compound  symmetry  system  theory  relative coherence contribution to the lattice thermal conductivity at 300 K (BTE, machine-learned potential) [%]  fractional four-phonon scattering rate Γ4/Γ_tot of heat-carrying phonons at 300 K from the Boltzmann transport equation (BTE) using an ML interatomic potential [%]  Λ50 at 300 K (phonon BTE, MLIP) [nm]  a-axis lattice thermal conductivity at 300 K (BTE, machine-learned potential) [W/(m K)]  phononic thermal conductivity κph parallel to the crystallographic b axis at 300 K from the BTE with a machine learning potential (MLP) [W/(m K)]  MLIP-based BTE lattice thermal conductivity along c at 300 K [W/(m K)]
In2Ge2O7  Fd-3m  temperature: 300  Boltzmann equation in PET-MAD, on a structure that the potential relaxed and DFT didn't  28.24  14.2  9.7  3.15  3.15  3.15